DFT results

cubic Y6Pd16Al7 intermetallic (Fm-3m, #225)
functional: r2SCAN
density: 8.01 g/cm³
energy above competing phases: 4 meV/atom
cohesive energy: 4.94 eV/atom
states at Fermi level: 0.58 per eV per atom

tetragonal lithium lanthanum aluminum telluride Li2LaAlTe4 (I-42m, #121)
functional: r2SCAN+rVV10
density: 5.02 g/cm³
energy above competing phases: 54 meV/atom
cohesive energy: 3.82 eV/atom

tetragonal magnesium hafnium titanium nitride MgHf2TiN4 (P4/mmm, #123)
functional: r2SCAN
density: 9.35 g/cm³
energy above competing phases: 26 meV/atom
cohesive energy: 6.58 eV/atom
states at Fermi level: 0.21 per eV per atom

orthorhombic palladium telluride PdTe2 (Pnnm, #58)
functional: r2SCAN
density: 7.72 g/cm³
energy above competing phases: 53 meV/atom
cohesive energy: 3.16 eV/atom
states at Fermi level: 0.50 per eV per atom
expt.: PdTe2 (Cd(OH)2 (C6) type, P-3m1): density 8.33 g/cm³ (single crystal, pycnometry)

orthorhombic indium aluminum sulfide InAlS3 (Cmc2_1, #36)
functional: r2SCAN+rVV10
density: 3.55 g/cm³
cohesive energy: 4.14 eV/atom

hexagonal C5Hf2MoNbZr (P6_3mc, #186)
functional: r2SCAN
density: 9.81 g/cm³
energy above competing phases: 15 meV/atom
cohesive energy: 7.65 eV/atom
states at Fermi level: 0.23 per eV per atom

monoclinic LiO7P2Rh (P2_1, #4)
functional: r2SCAN+D4
density: 3.73 g/cm³
energy above competing phases: -9 meV/atom

orthorhombic KLa4Ti12Bi18 intermetallic (Fmm2, #42)
functional: r2SCAN+rVV10
density: 8.85 g/cm³
energy above competing phases: 10 meV/atom
cohesive energy: 4.05 eV/atom
states at Fermi level: 0.52 per eV per atom

orthorhombic NiRh2Bi6 intermetallic (Pnnm, #58)
functional: r2SCAN
density: 11.41 g/cm³
energy above competing phases: 26 meV/atom
cohesive energy: 3.38 eV/atom
states at Fermi level: 0.29 per eV per atom

Pd2In3 (P-3m1)
functional: r2SCAN
density: 9.27 g/cm³
energy above competing phases: -38 meV/atom
cohesive energy: 3.63 eV/atom
states at Fermi level: 0.27 per eV per atom

AgCdAsS3 (P4322)
functional: r2SCAN
density: 5.13 g/cm³
energy above competing phases: 17 meV/atom
cohesive energy: 2.98 eV/atom

ZrTaC2 (R-3m)
functional: LDA
density: 10.66 g/cm³
energy above competing phases: -18 meV/atom
states at Fermi level: 0.28 per eV per atom